Simulation summary

- reaction RhCp(CO)2* → Rh(CO)2* + (Cp)* on Si-terminated MnP-type RhSi(011) (axes b < a < c): r2SCAN+rVV10//rev-vdW-DF2 (remark: this method puts whole depositions too far uphill) reaction energy with each species adsorbed separately -0.96 eV
- elementary step TaI3* + * → TaI2* + I* on Al3Ta(110) with Al termination: rev-vdW-DF2 (remark: this method puts whole depositions too far uphill) reaction energy with each species adsorbed separately 0.01 eV